ordered In$_{0.5}$Ga$_{1.5}$Se$_3$ (No. 1)
functional: r²SCAN
remark: without LO-TO splitting
top zone-centre optical mode: 279 cm⁻¹

NaSbBr$_3$F (No. 2)
functional: DD-r2SCANH with spin-orbit coupling
difference between the lowest direct and fundamental band gaps (E$_{dir}$ − E$_g$) in DD-r2SCANH: 0.06 eV

BiSnTe (P-3m1)
functional: r2SCAN+rVV10
atomic volume: 34 A^3/atom

intermetallic ThRu$_2$Al (No. 225)
functional: r²SCAN
enthalpy of formation: -0.5 eV/atom